First-principles data

Crystal & System & Theory & Remark & Energy with the rutile phase taken as zero [meV per formula unit] \\
\hline
8-formula-unit anatase TiO2 cell containing 2 Lu_Ti and 1 oxygen vacancy (V_O) & most stable configuration found, fully relaxed cell & r2SCAN+rVV10 & this method missed its lab check; the anatase cell is probably only metastable; the anatase cell is partly reconstructed; these methods wrongly put other TiO2 phases below rutile & -47.7 \\
brookite TiO2 with 1 Al for Ti and 1 Cl for O in 8 formula units & most stable configuration found, fully relaxed cell & HSE06 on r2SCAN+rVV10 geometries & the same calculation in r2SCAN+rVV10 missed its lab check; these methods wrongly put other TiO2 phases below rutile; the brookite cell's phonons weren't tested & -35.2 \\
brookite TiO2 with 1 Al for Ti and 1 V for Ti in 8 formula units & lowest arrangement found, stress-free & LDA & the same calculation in r2SCAN+rVV10 missed its lab check; these methods wrongly put other TiO2 phases below rutile; the brookite cell's phonons weren't tested & -22.5 \\
brookite TiO2 with 1 Al for Ti and 1 Ta for Ti in 16 formula units & most stable configuration found, fully relaxed cell & HSE06 on r2SCAN+rVV10 geometries & the same calculation in r2SCAN+rVV10 missed its lab check; these methods wrongly put other TiO2 phases below rutile; the brookite cell's phonons weren't tested & -32.4 \\